First-principles data

1. Na2Np2VS6 (C2/m): DFT-r2SCAN average volume per atom 24 Å^3/atom
2. C₆H₆ClCuNO₃ (P1̄): r²SCAN+rVV10 hydrostatic pressure coefficient of the energy gap -195 meV/GPa, calculated slope of E_g versus the natural logarithm of volume 3.13 eV, calculated derivative of the smallest direct gap with respect to ln V 3.14 eV, logarithmic derivative of the magnetic moment with respect to volume 0.16, bulk modulus (K) 16.1 GPa
3. Ni(IO₃)₂·4H₂O (P2₁/c): r²SCAN+rVV10 calculated direct band gap 3.11 eV, calculated band gap in the presence of spin-orbit coupling 3.03 eV
4. Ni5CoBr12 (C2/m): r²SCAN+U+rVV10 average volume per atom 24 Å^3/atom
5. Sc₂Ag₃Ga₂ intermetallic (Cmmm): DFT-r2SCAN free-carrier plasma frequency 3.74 eV, √⟨v_F²⟩ 4.33 ×10⁵ m/s, ρλ 16.8 ×10⁻¹⁶ Ω m², minimum plasma energy ħω_p 3.29 eV, maximum Drude plasma frequency 4.05 eV, figure of merit ρλ along the optimal transport axis 14.6 ×10⁻¹⁶ Ω m²
6. KScCl2F2 (P4/mmm): DFT-r2SCAN effective mass of holes in the a–b plane 1.8 m0, hole effective mass along c 2.7 m0
7. WRuPd intermetallic (Cmcm): DFT-r2SCAN shortest W–Ru distance 2.68 Å, shortest Pd–Pd distance 2.69 Å
8. lithium thallium silver telluride LiTl₂AgTe₂ (Ibam): r²SCAN+rVV10 calculated E_gap 0.9 eV
9. Nb₂RhIr₉ intermetallic (P4/mmm): DFT-r2SCAN heat of formation -0.4 eV/atom
10. strontium ytterbium fluoride SrYbF₅ (C2/c): DFT-r2SCAN magnetisation μ_0M 0.13 T
11. titanium iridium sulfide Ti₄IrS₈ (C2/m): DFT-r2SCAN electron occupation of the 3d subshell per titanium atom 2.8, occupied Ti 3d band center relative to the Fermi level -3.35 eV, electron occupation of the 5d subshell per iridium atom 7.6, occupied Ir 5d band center relative to the Fermi level -3.75 eV, electron occupation of the 3p subshell per sulfur atom 4.5, occupied S 3p band center relative to the Fermi level -4.14 eV
12. La₂Zr₃Zn₂ intermetallic (R3m): DFT-r2SCAN imaginary part of the dielectric constant due to interband transitions at 0.5 eV 95, imaginary part of the dielectric constant due to interband transitions at 0.75 eV 56, imaginary part of the dielectric constant due to interband transitions at 1 eV 41, imaginary part of the dielectric constant due to interband transitions at 1.25 eV 41, imaginary part of the dielectric constant due to interband transitions at 1.5 eV 35, imaginary part of the dielectric constant due to interband transitions at 2 eV 25
13. Y2Bi2O7 (Cm): DFT-HSE06 calculated direct band gap 2.95 eV, calculated band gap in the presence of spin-orbit coupling 2.78 eV, calculated smallest same-k valence-to-conduction gap with SOC 2.97 eV
14. YPd₄CuZn₂ intermetallic (R3̄m): DFT-r2SCAN abs. cross section per particle volume (small sphere in water, 400–700 nm) 21 μm²/μm³, abs. cross section per particle volume (small sphere in water, 700–1350 nm) 5.0 μm²/μm³
15. Sn5Te4Se (I4/mmm): r²SCAN+rVV10 DOS at E_F with SOC 0.02 per eV per atom
16. Y3Pd2Sn4 (C2/m): DFT-r2SCAN Y 4d projected DOS at the Fermi level (states/eV per Y atom) 0.87, Pd 4d projected DOS at the Fermi level (states/eV per Pd atom) 0.32, Sn 5s projected DOS at the Fermi level (states/eV per Sn atom) 0.036, Sn 5p projected DOS at the Fermi level (states/eV per Sn atom) 0.37
17. HfRu6Al5 (Immm): DFT-r2SCAN shortest Ru–Al distance 2.58 Å, shortest Hf–Ru distance 2.67 Å
18. RbInSb (C2/m): r²SCAN+rVV10 shifted to the HSE06 gap long-wavelength index of refraction 3.40, ε_∞ 11.6, index of refraction n for 589 nm light 3.72, birefringence in the long-wavelength limit 0.649, birefringence (λ = 589 nm) 1.015, energy at which direct absorption first reaches 1 per micrometre 0.73 eV
19. Sr₈PdGa₂ intermetallic (C2/m): r²SCAN+rVV10 Pd-site V_zz -3.99 ×10²¹ V/m², EFG asymmetry parameter η at the Pd site 0.49, magnitude of the Pd quadrupole coupling constant 63.7 MHz, Pd NQR frequency ν_NQR (highest line) 18.3 MHz, Ga-site V_zz 3.01 ×10²¹ V/m², EFG asymmetry parameter η at the Ga site 0.49
20. rubidium copper protactinium telluride RbCuPaTe₄ (P2₁/m): r²SCAN+rVV10 heat of formation -0.8 eV/atom
21. calcium magnesium telluride Ca₅MgTe₆ (C2/m): r²SCAN+rVV10 G-modulus 27.5 GPa, elastic modulus 68.0 GPa, Poisson ratio (ν) 0.24, calculated density 4.42 g/cc, bulk modulus (K) 42.9 GPa, A^U 0.38
22. Mg₂Pt₃Cu intermetallic (Cmmm): DFT-r2SCAN imaginary part of the dielectric constant due to interband transitions at 3 eV 11, imaginary part of the dielectric constant due to interband transitions at 5 eV 5.9
23. chalcopyrite ZnSiP2 (I-42d): GW (G0W0@r²SCAN) calculated E_gap 2.2 eV [lab value: band gap 2.08 eV (300 K, pseudodirect, reflectance spectra)]
24. double perovskite Ba₂TmSbO₆: r²SCAN shifted to the HSE06 gap energy at which direct absorption first reaches 10 per micrometre 6.74 eV, α_dir(589 nm) 0.00 per μm, maximum theoretical PV efficiency for a 0.5-micrometer-thick absorber (direct absorption only) 0.0 %
25. Na3AuIn2 (Fd-3m): DFT-r2SCAN DOS at E_F with SOC 0.43 per eV per atom
26. Mg₄Sn₅ intermetallic (I4/mmm): DFT-r2SCAN average volume per atom 24 Å^3/atom
27. Ti₃In₃Al₂ intermetallic (P6̄2m): DFT-r2SCAN Ti 3d projected DOS at the Fermi level (states/eV per Ti atom) 1.34, In 5s projected DOS at the Fermi level (states/eV per In atom) 0.018, In 5p projected DOS at the Fermi level (states/eV per In atom) 0.12, Al 3p projected DOS at the Fermi level (states/eV per Al atom) 0.14
28. C₃₅H₂₄N₂O₁₄Rh₂ (P1̄): r²SCAN+rVV10 stiffness coefficient c11 59.0 GPa, stiffness coefficient c12 5.1 GPa, stiffness coefficient c13 6.7 GPa, stiffness coefficient c22 20.8 GPa, stiffness coefficient c23 6.0 GPa, stiffness coefficient c33 18.2 GPa
29. C₄H₇N₉ (P2₁/c): r²SCAN+rVV10 m_e* 7.20 m0
30. magnesium aluminium oxide (MgAl₂O₄) (R3m): DFT-r2SCAN energy above the hull (EAH) 7 meV per atom, cohesive energy (E_coh) 6.14 eV/atom, calculated density 3.58 g/cc [lab value: MgAl2O4 (Fd-3m): cohesive energy 6.101 eV per atom, density 3.578 g/cm³ (single crystal)]
31. Ba₃Zn₅ intermetallic (C2/m): DFT-r2SCAN electron occupation of the 5p subshell per barium atom 6.0, occupied Ba 5p band center relative to the Fermi level -14.24 eV, electron occupation of the 3d subshell per zinc atom 10, occupied Zn 3d band center relative to the Fermi level -7.29 eV
32. C22H20N4O6 (P-1): r²SCAN+rVV10 shortest H–N distance 1.02 Å, shortest H–O distance 1.04 Å, shortest C–H distance 1.08 Å, shortest C–C distance 1.22 Å, shortest C–O distance 1.22 Å, shortest C–N distance 1.33 Å